Simulation summary

[PW91] tetragonal O5PTa [P4/nmm, No. 129]: ΔH_f = -2.61 eV atom⁻¹
[DFT-PBEsol] tetragonal CeRu2Si2 (100) [I4/mmm, No. 139], thickness t = 4.2 Å (remark: doubtful): maximum site-projected spin moment = 0.000 μ_B
[PET-OMAD-S (machine-learned potential)] orthorhombic Ge3Si2Sn (010) [Imm2, No. 44], film thickness: 12.1 Å, termination: H: surface energy γ relative to the bulk crystal and gas-phase H2 = 0.226 J/m2
[WC] cubic Al4As3Sb [P-43m, No. 215]: direction-averaged hole mass m_h (harmonic mean) = 0.182 m0
[DFT-PBE] monoclinic GeN8Si4Sn [Pm, No. 6]: computed widest gap in the density of states around E_F = 2.600 eV, computed energy gap between occupied and unoccupied states = 2.600 eV
[r2SCAN+D3(BJ)] Pt2SSe3 [Pm]: lattice constant a = 5.223 Å, unit-cell parameter b = 3.682 Å, lattice constant c = 6.378 Å, crystal density = 8.925 g/cm3, mean nearest-neighbour distance = 2.456 Å, ∠(a, c) of the conventional cell = 90.12 deg
[DFT-HSE06] tetragonal Be2SSe [P-4m2, No. 115]: computed band-gap energy = 3.43 eV
[DFT-PBEsol] monoclinic IrPtSi2 [P2_1/m, No. 11], In atom occupying an Ir lattice site, substituted fraction x = 1/8: energy of substitution = 3.65 eV
[EAM (force field)] Zr3Al [Pm-3m], (111) surface, 5.1 Å film: surface energy σ = 1.19 J/m2
[DFT-r2SCAN] Ge (111), film thickness: 13.1 Å, termination: H (remark: doubtful: it includes the strain energy of another functional's geometry): surface energy γ relative to the bulk crystal and gas-phase H2 = 0.308 J/m2
[DFT-PBE] orthorhombic CoFe3 [Cmmm, No. 65]: atomic volume = 11.5 A^3/atom
[MACE-MPA-0 (machine-learned potential)] orthorhombic NbO7Y3 [Cmcm, No. 63]: bulk modulus B = 136 GPa
[HSE03] monoclinic Al3As7Ga4 [Cm, No. 8]: computed widest gap in the density of states around E_F = 1.452 eV, computed energy gap between occupied and unoccupied states = 1.452 eV
[DFT-PBEsol] tetragonal LaLi5Si4 [P4/m, No. 83] (remark: doubtful: the cell and its end members may not have kept one structure): formation energy referenced to the P4/mbm phases of La3Si2 and Li3Si2 = 101.7 meV per atom
[HSE06@PBE] orthorhombic GeO4Si (110) [C222_1, No. 20], thickness t = 15.0 Å: electron affinity (EA) = 3.50 eV
[MACE-MPA-0 (machine-learned potential)] TaNbO3Se [P31m] (remark: doubtful: it includes the strain energy of another functional's geometry): formation energy referenced to the P3m1 phases of Ta2O3Se and Nb2O3Se = 3.887 meV per atom
[DFT (LDA)] monoclinic Ga2InN4Sc [P2/m, No. 10]: computed band-gap energy = 0.55 eV
[PET-OMat-S (machine-learned potential)] trigonal MoS8WZr2 [P3m1, No. 156], neutral vacancy on the S sublattice (site 4 of 8), 36-atom simulation cell, with respect to the elemental phases (remark: doubtful: it includes the strain energy of another functional's geometry): E_f = 3.39 eV
[DFT-PBEsol] CrB-type SiSr [Cmcm, No. 63] (remark: doubtful): average band velocity magnitude at E_F = 3.581 10⁵ m/s
[PET-OMAD-S (machine-learned potential)] monoclinic N5Sc4Y [C2/m, No. 12]: G_H = 148.6 GPa, Young's modulus E in the Hill approximation = 353.7 GPa
[DFT-r2SCAN] trigonal Al6CuNi2Pt (11-20) [P3m1, No. 156], thickness t = 8.2 Å: surface energy σ = 1.61 J/m2
[DFT-PBEsol] monoclinic BCsSe3 [P2_1/c, No. 14]: ΔH_f = -0.58 eV atom⁻¹
[DFT (LDA)] orthorhombic BiBr2CrS2 [Pmm2, No. 25], nanosheet, layer count 1: density of states within about 0.2 eV of the Fermi energy = 0.264 states/eV per atom, near-E_F spin polarization = 99.99 %, maximum site-projected spin moment = 3.333 μ_B
[DFT (LDA)] orthorhombic Al3As2P [Imm2, No. 44], neutral interstitial P, 54-atom simulation cell, with respect to the elemental phases (remark: doubtful: it includes the strain energy of another functional's geometry): E_f = 3.01 eV